First-principles data

TiMo₂RuN₂ [Imm2] by DFT-PBEsol => volume 11.5 Å³ per atom